DFT results

[HSE06+D3(BJ)] Mo vacancy near the interface of amorphous SiO2 on monolayer MoS2, interface 2, 3.1 Å into the single-layer MoS2, bonded to 6 S (remark: one site in one model; shallow levels aren't counted; includes a wider rearrangement of the stack; the carrier is trapped on other atoms nearby): equilibrium charge state at EF = E_VBM of monolayer MoS2 = 1 e, stable defect charge at EC − EF = 0 in 1L MoS2 = -2 e